{"compound": "Cu₄RbS₃", "space_group": "P4/mmm", "system": "(102) surface plane", "method": "r²SCAN", "specific surface energy [J/m2]": 0.27}
{"compound": "TiAl3", "space_group": "I4/mmm", "system": "(118) surface", "method": "r²SCAN", "specific surface energy [J/m2]": 1.55}
{"compound": "Fe₂Er₃Si₃", "space_group": "Cmcm", "system": "(041) surface plane", "method": "r²SCAN", "specific surface energy [J/m2]": 1.41}
{"compound": "Al₃NiZr₂", "space_group": "R3̄m", "system": "(0001) surface plane, treated as non-magnetic", "method": "PBEsol", "specific surface energy [J/m2]": 2.08}